Calculated properties

Crystal	Symmetry	Method	Density [g/cm³]	Mean distance to the nearest neighbour [Å]	Lattice constant a [Å]	Lattice constant c [Å]	Mean distance from the Pt site to its 10 nearest neighbours [Å]
PtCuAl4	P4/mmm	r²SCAN	6.069	2.525	4.192	5.707	2.612